formula & case & method & remark & result \\
\hline
a-HfO$_2$ (6.7 OH/nm²) & reaction O-H* + ZrCl4 → O-ZrCl3* + HCl at a full inhibitor layer of aniline (bound by aniline + OH* → C6H6N* + H2O; 4.2 per nm²), at a gas pressure of 10 Pa, in a 1.19 nm² simulation cell & transition-state theory on HSE06-D3(BJ)//r2SCAN+rVV10 & not checked against measurements; one patch of a glass that a learned potential made; with estimated vibrations & log10(r$_{net}$ / s⁻¹) per site at 150 °C, competing reactions neglected -7.3; log10(r$_{net}$ / s⁻¹) per site at 250 °C, competing reactions neglected -6.3; log10(r$_{net}$ / s⁻¹) per site at 350 °C, competing reactions neglected -5.5 \\
TiN(111), with a full layer of O in the places of the next N, and H on one O in three, carrying the product of O-H* + CoCp(CO)2 → O-Co(CO)2* + CpH & H2 adsorbed, at a gas pressure of 10 Pa, in a 0.93 nm² simulation cell & transition-state theory on optB88-vdW//r2SCAN+rVV10 & not checked against measurements; includes a rearrangement of the surface; the precursor's own reaction is doubtful & log10 of the equilibrium site occupancy (fraction of sites) by the intact molecule at 250 °C, neglecting reactions -8.5 \\